Computed values

C$_{10}$H$_{10}$N$_{2}$S$_{6}$Zn (C2/c), oxygen dopant on a nitrogen site (O$_{N}$), in equilibrium with the phases into which the crystal would decompose | r2SCAN+rVV10 with HSE06 band edges | ΔH$_{f}$ (E$_{F}$ = E$_{VBM}$ + E$_{g}$/2): 1.93 eV
fluorite-type CaF$_{2}$, fluorine diffusion via vacancies, 1+ charge state | DFT (r2SCAN) | migration barrier for a nearest-neighbor hop of 2.72 Å: 0.28 eV
RuAsSe (P21), Sb on Se's site, site 2a at 0.35 0.88 0.88, in the growth that favours it most | r2SCAN with HSE06 band edges (remark: further charges may be stable) | ΔH$_{f}$ (E$_{F}$ = E$_{VBM}$ + E$_{g}$/2): 0.50 eV
Zr$_{5}$Sb$_{3}$S (P6$_{3}$/mcm), (0001) slab, outermost layer Zr$_{3}$Sb$_{3}$, subsurface Zr$_{2}$S | DFT (r2SCAN) | workfunction: 3.81 eV
β-TeO$_{2}$, (001) slab, outermost layer Te, subsurface 2 O, from the bulk band edges | r2SCAN+rVV10 | ionization potential (IP): 5.35 eV
MgNb$_{3}$O$_{8}$ (Cm), (40$\bar{1}$) slab, outermost layer 1.5 O (out of 2 O), subsurface Nb, from the bulk band edges | DFT (r2SCAN) | ionization potential (IP): 3.93 eV
diamond-cubic Ge (Fd$\bar{3}$m), sulfur-arsenic pair (S$_{Ge}$–As$_{Ge}$) | hybrid DFT (HSE06) | association energy (E$_{F}$ at the VBM, positive if bound): 0.29 eV | association energy (E$_{F}$ at midgap, positive if bound): 0.96 eV | association energy (E$_{F}$ at the CBM, positive if bound): 1.04 eV | association energy (neutral defects, positive if bound): 1.04 eV
MgSiAsP (Cc), iron dopant on a magnesium site (Fe$_{Mg}$) | r2SCAN with HSE06 band edges | donor level (1+/0) above E$_{v}$: 0.41 eV | donor level (1+/0) below E$_{c}$: 1.46 eV | acceptor level (0/1−) above E$_{v}$: 1.65 eV | acceptor level (0/1−) below E$_{c}$: 0.21 eV
U$_{2}$Mo$_{3}$Si$_{4}$ (P2$_{1}$/c), (001) slab, outermost layer half a plane of Mo, subsurface U | DFT (r2SCAN) | surface formation energy: 2.07 J/m^2
SrCa$_{4}$P$_{8}$ (C2/m), oxygen dopant on a phosphorus site (O$_{P}$), site 8j at 0.22 0.35 0.73 | hybrid DFT (HSE06) | transition level (1+/1−) above E$_{v}$: 1.28 eV | transition level (1+/1−) below E$_{c}$: 0.59 eV
Mg$_{2}$Zn$_{3}$SeS$_{4}$ (I$\bar{4}$m2), nitrogen dopant on a sulfur site (N$_{S}$), site 4f at 0 0.5 0.64 | DD-RSH-CAM | acceptor level (0/1−) above E$_{v}$: 1.18 eV | acceptor level (0/1−) below E$_{c}$: 3.07 eV
Sr2ZnWO6 (P21/c), Fe on Zn's site | r2SCAN with HSE06 band edges (remark: further charges may be stable; The perfect crystal gains by a distortion that a defect or a carrier set off in another calculation, so it is probably unstable at 0 K, and these numbers are for the undistorted form) | ZPL position for hole capture by a center of charge 0: 3.12 eV | relaxation energy for hole capture in charge state 0: 0.70 eV | ⟨ħω⟩ (h⁺ capture, initial q = 0): 84 meV | Huang–Rhys factor S (lower bound, hole capture, q = 0): 8.4 | classical hole capture barrier (q = 0): 2.07 eV | emission maximum assuming radiative hole capture by a center of charge 0: 2.41 eV
Lu$_{3}$CuO$_{6}$ (P$\bar{1}$), (1$\bar{1}$0) slab, outermost layer O, subsurface O and O | DFT (r2SCAN) | direction-averaged surface stress (tensile positive): 1.6 N/m
VS3 (P21/m) | r2SCAN+rVV10 | E$_{form}$: -0.72 eV atom⁻¹
Mg2ZnSe2S (Cmc21), Al on Mg's site | hybrid DFT (HSE06) | donor level (1+/0) above E$_{v}$: 3.48 eV | donor level (1+/0) below E$_{c}$: 0.05 eV | acceptor level (0/1−) above E$_{v}$: 3.53 eV | acceptor level (0/1−) below E$_{c}$: 0.01 eV
MoN$_{2}$ (P6$_{3}$/mmc), carbon dopant on a nitrogen site (C$_{N}$), in equilibrium with the phases into which the crystal would decompose | r2SCAN with HSE06 band edges | defect formation energy ΔH$_{D}$,q (q = 0, E$_{F}$ = E$_{V}$): 1.48 eV | defect formation energy ΔH$_{D}$,q (q = -1, E$_{F}$ = E$_{V}$): 1.51 eV
L-Mg$_{2}$NF, lithium dopant on a magnesium site (Li$_{Mg}$), in the growth that favours it most | r2SCAN with HSE06 band edges (remark: further charges may be stable) | ΔH$_{f}$ (E$_{F}$ = E$_{VBM}$ + E$_{g}$/2): 1.41 eV
Ca$_{2}$PdO$_{4}$ (Pbam), (010) slab, outermost layer O, subsurface Pd, from the bulk band edges | hybrid DFT (HSE06) | ionization potential (IP): 7.43 eV
LuNi$_{4}$B (P6/mmm), isolated Cr solute atom | DFT (r2SCAN) (remark: it replaces Ni; with a chemical potential of -0.3 eV for the replaced atom) | solution enthalpy referenced to the pure solute element: 0.36 eV
Mg$_{6}$ZrO$_{8}$ (Fm$\bar{3}$m), nitrogen dopant on an oxygen site (N$_{O}$), site 8c at 0.25 0.25 0.25, in the growth that favours it most | r2SCAN with HSE06 band edges (remark: The perfect crystal gains by a distortion that a defect or a carrier set off in another calculation, so it is probably unstable at 0 K, and these numbers are for the undistorted form) | ΔH$_{f}$ (E$_{F}$ = E$_{VBM}$ + E$_{g}$/2): 1.71 eV
Li4InAsO6 (C2), Li vacancy, site 2a at 0 0.29 0, in the growth that favours it most | r2SCAN with HSE06 band edges (remark: further charges may be stable) | defect formation energy ΔH$_{D}$,q (q = +1, E$_{F}$ = E$_{V}$): 2.52 eV | defect formation energy ΔH$_{D}$,q (q = 0, E$_{F}$ = E$_{V}$): 2.04 eV | defect formation energy ΔH$_{D}$,q (q = -1, E$_{F}$ = E$_{V}$): 3.35 eV
Sc$_{2}$S$_{3}$ (Fddd), oxygen dopant on a sulfur site (O$_{S}$), site 16e at 0.37 0.12 0.12, in the growth that favours it most | r2SCAN with HSE06 band edges | defect formation energy ΔH$_{D}$,q (q = +2, E$_{F}$ = E$_{V}$): 1.75 eV | defect formation energy ΔH$_{D}$,q (q = 0, E$_{F}$ = E$_{V}$): 0.89 eV
BaLa$_{2}$Te$_{4}$ (Cmcm), (100) slab, outermost layer BaLa$_{2}$Te$_{4}$, subsurface BaLa$_{2}$Te$_{4}$, from the bulk band edges | r2SCAN+rVV10 | ionization potential (IP): 5.35 eV
ZrBe$_{5}$ (P6/mmm), (0001) slab, outermost layer ZrBe$_{2}$, subsurface 3 Be | DFT (r2SCAN) | workfunction: 4.43 eV